Simulation summary

[HSE06 with spin-orbit coupling where it matters, over all directions] tin tetraborate (SnB4O7) (Pmn21): electron effective mass = 0.65 electron masses
[HSE06 with spin-orbit coupling where it matters, over all directions] rock-salt strontia: electron effective mass = 0.52 electron masses; vs expt.: electron mass = 0.77 m_e (polaron, Hall mobility)
[r2SCAN+rVV10] Sr2ScRuO6 (C2/m): electron effective mass = 0.77 electron masses
[r2SCAN, without spin-orbit coupling, over all directions] SrMg2N2 (P-3m1): electron effective mass = 0.39 electron masses
[r2SCAN, without spin-orbit coupling, over all directions] SrCa3O4 (Pm-3m): electron effective mass = 0.57 electron masses
[HSE06 with spin-orbit coupling where it matters, over all directions] MgZrO3 (R-3): electron effective mass = 3.20 electron masses
[r2SCAN, without spin-orbit coupling, over all directions] DyZnAsO (P4/nmm): electron effective mass = 0.51 electron masses